ordered Hf0.5Ti0.5Mn2 (F-43m, no. 216), neutral Mn on the Hf site, 24-atom simulation cell by DFT (r2SCAN) (remark: doubtful) → spin polarisation near the Fermi level 39.79 %
Au3Pd13 (Amm2, no. 38), Ni incorporated on the Pd sublattice (site 1 of 7), 1/26 substitution by BEEF-vdW (remark: doubtful) → spin polarisation near the Fermi level -21.73 %, net spin moment of the cell 7.518 μB
STm(0 0 1) surface (Fm-3m, no. 225), film thickness 5.5 Å by DFT (PBEsol) → spin polarisation near the Fermi level -95.33 %, largest spin moment on one atom 1.167 μB
VNbO4 (I-4m2), N substituting for O (next to 1 Nb and 2 V), 1 in 20 by r2SCAN+D3(BJ)-ATM → spin polarisation near the Fermi level 75.63 %, net spin moment of the cell 6.553 μB, largest spin moment on one atom 1.612 μB
GaMo4S8 (F-43m, no. 216) by rSCAN → spin polarisation near the Fermi level -33.76 %, largest spin moment on one atom 0.249 μB
Ni2In3 (P-3m1), Mn substituting for In (11-fold site), 1 in 18 by HISS → spin polarisation near the Fermi level -0.68 %, net spin moment of the cell 4.604 μB, largest spin moment on one atom 4.504 μB
Mn3Co3Si2 (R3m), (11-20) surface, 3.9 Å film by hybrid DFT (HSE06) (remark: doubtful) → spin polarisation near the Fermi level 23.28 %
Au2Ti (I4/mmm, no. 139), Si incorporated on the Au sublattice, 1/18 substitution by DFT (PBEsol) (remark: doubtful: this method may have relaxed the cell to another structure than the given one) → spin polarisation near the Fermi level 10.44 %, net spin moment of the cell 2.422 μB, largest spin moment on one atom 0.459 μB
EuPd3(1 1 1) surface (Pm-3m, no. 221), film thickness 7.1 Å by HSEsol → spin polarisation near the Fermi level 0.02 %, largest spin moment on one atom 6.934 μB
HfMn (Fd-3m, no. 227), Y incorporated on the Hf sublattice, 1/12 substitution by DFT (PBEsol) (remark: doubtful) → spin polarisation near the Fermi level -0.24 %, net spin moment of the cell 0.200 μB
Co4GaSc5(1 0 1) surface (P4/mmm, no. 123), film thickness 9.2 Å by hybrid DFT (HSE06) (remark: doubtful) → spin polarisation near the Fermi level 23.86 %
MnCu3Al6 (P3m1), (11-20) surface, 8.2 Å film by DFT (PBEsol) (remark: doubtful) → spin polarisation near the Fermi level -36.74 %
2H-NbS2 (P63/mmc), V substituting for Nb, 1 in 8 by r2SCAN+D3(BJ) → spin polarisation near the Fermi level -43.44 %, largest spin moment on one atom 1.398 μB
4H-BaCrO3 (P63/mmc), neutral Ba vacancy (site 1 of 2), 40-atom cell by hybrid DFT (HSE06) (remark: not the ground state) → spin polarisation near the Fermi level 99.64 %, net spin moment of the cell 14 μB, largest spin moment on one atom 1.802 μB
AsErPPd(1 0 0) surface (P4/nmm, no. 129), film thickness 3.9 Å by DFT (PBEsol) → spin polarisation near the Fermi level -80.72 %, largest spin moment on one atom 2.493 μB
BCo6Sc2 (Fm-3m, no. 225), neutral Co vacancy, 36-atom simulation cell by BEEF-vdW (remark: doubtful) → spin polarisation near the Fermi level -47.65 %, net spin moment of the cell 15.9 μB
WOI3 (P42/mnm), neutral Cu interstitial, 40-atom cell by r2SCAN+rVV10 (remark: doubtful: the run may have ended in a false, metastable or unconverged electronic or spin state) → spin polarisation near the Fermi level 23.20 %, net spin moment of the cell 4.949 μB
Ni2SbTe3 (P-3m1), Mn substituting for Ni (next to 6 Te), 1 in 12 by HISS → spin polarisation near the Fermi level 20.61 %, net spin moment of the cell 7.187 μB, largest spin moment on one atom 4.545 μB
Cs2I6NaV (P-3m1, no. 164), neutral interstitial Ar, 30-atom simulation cell by DFT (r2SCAN) → spin polarisation near the Fermi level 81.84 %, net spin moment of the cell 6 μB, largest spin moment on one atom 2.033 μB
Al2FeSc(1 1 0) surface (P4/mmm, no. 123), film thickness 6.2 Å by r2SCAN+rVV10 (remark: doubtful) → spin polarisation near the Fermi level -6.59 %
Al2Cu3Ni (P3m1, no. 156), Si incorporated on the Al sublattice (site 3 of 4), x_Si = 25% by DFT (PBEsol) → spin polarisation near the Fermi level -9.03 %, largest spin moment on one atom 0.288 μB
rock-salt NpTe(1 1 0) surface, film thickness 8.6 Å by DFT (PBEsol) (remark: doubtful) → spin polarisation near the Fermi level 90.93 %
Mg2O4V (Fd-3m, no. 227) by DFT (r2SCAN) → spin polarisation near the Fermi level 99.87 %, largest spin moment on one atom 0.813 μB
N4Nb2TaV(11-20) surface (P-6m2, no. 187), film thickness 5.8 Å by DFT (PBEsol) → spin polarisation near the Fermi level 6.36 %, largest spin moment on one atom 0.582 μB